Computed values

Formula, Space group, Functional, Remark, Result
Sc3Ni, #63, DFT-PBEsol, -, V/N 20 Å^3/atom
In3Al4AsSb6, R3m, DFT (r2SCAN), doubtful: the gap is so narrow that the bands may be crossed or inverted, calculated bandgap energy 0.1 eV
LiZrIrSi, #216, DFT-PBEsol, -, bulk modulus B 172 GPa
Ti2CoAl4, #8, PET-OMat-S (machine-learned potential), without LO-TO splitting, highest-frequency Γ mode without LO–TO splitting 342 cm-1